Calculated properties

rev-vdW-DF2 predicts that a freestanding sheet of Pt₃SeS₅ (#8) (1-layer) (remark: doubtful: it includes the strain energy of another functional's geometry) has an enthalpy of formation of -0.39 eV atom⁻¹.
r²SCAN gives Au₃In₅Sn (#44) an enthalpy of formation of -0.27 eV atom⁻¹.
PET-OMat-S (machine-learned potential) gives Cd₂HgC₃N₆ (#12) an enthalpy of formation of 0.14 eV atom⁻¹.
r2SCAN+D3(BJ) gives AsTe₂ (#12) (remark: doubtful: it includes the strain energy of another functional's geometry) an enthalpy of formation of 0.06 eV atom⁻¹.
GGA-PBEsol gives HfZrNb2Si2 (I4mm) an enthalpy of formation of -0.78 eV atom⁻¹.
SevenNet-l3i5 (machine-learned potential) gives Ni₃Sn₂In (#63) an enthalpy of formation of -0.18 eV atom⁻¹.
MS1 gives Ge₂SeTe (#26) (remark: doubtful: it includes the strain energy of another functional's geometry) an enthalpy of formation of -0.05 eV atom⁻¹.
LDA gives a freestanding sheet of TaO₂I (#63) (1-layer) (remark: doubtful: it includes the strain energy of another functional's geometry) an enthalpy of formation of -2.52 eV atom⁻¹.
PET-OMAD-S (machine-learned potential) predicts that CaSc4Zn5 (P4/mmm) has an enthalpy of formation of -0.36 eV atom⁻¹.
GGA-PBEsol predicts that Ca₂Hg₂Zn₃S₇ (#8) has an enthalpy of formation of -0.90 eV atom⁻¹.
WC predicts that CuGaBr₄ (#82) (remark: doubtful: it includes the strain energy of another functional's geometry) has an enthalpy of formation of -0.76 eV atom⁻¹.
r²SCAN gives MnCo₂Pt₅ (#42) an enthalpy of formation of -0.27 eV atom⁻¹.